Formula & Space group & Method & Calculated bandgap [eV] & measured \\
\hline
CsHSe & R3m & HSE06 & 3.7 & - \\
cubic ZnZrF6 & - & HSE06 & 8.9 & - \\
YAlH6 & R-3m & HSE06 & 3.1 & - \\
K2PtTe2 & Immm & an optimally tuned hybrid with spin-orbit coupling & 1.7 & - \\
LiCuPtI6 & C2 & HSE06 & 0.8 & - \\
Cs2AsF5 & Cmcm & GW (G0W0@r2SCAN) & 8.4 & - \\
HfSn(PO4)2 & P1 & PBE & 4.2 & - \\
WOs & Pm-3m & PBE & 0.0 & WOs (phase not stated): band gap = 0 eV (a metal, no gap) \\